Simulation summary

When Bi1 Fe1 O2 S1 (P4mm, tetragonal) (+3% uniaxial strain along [110]) is calculated with PET-OMat-S (machine-learned potential), the mean atomic volume is 17.1 A^3/atom. When cubic SrSnO3 (at 10 GPa) is calculated with DFT (LDA), the calculated band-gap energy is 1.90 eV. When SrSnO3 (Pnma) at ambient pressure is measured, the band gap is 4.16 eV. When Bi2 O6 Zn1 (Pmn21, orthorhombic) is calculated with DFT-PBE, the unit-cell edge length a is 7.986 Å, the length of lattice vector b is 5.848 Å, the unit-cell edge length c is 5.413 Å, the crystallographic density Dx is 7.610 g/cc, the mean nearest-neighbor separation is 2.107 Å and the shortest Bi–neighbor distance in the first coordination shell is 2.111 Å. We ran DFT (LDA) on Al2 As1 P1 (Pmn21, orthorhombic) and found that its lowest Γ-point phonon frequency excluding acoustic modes (imaginary reported as negative) is 87.88 cm⁻¹.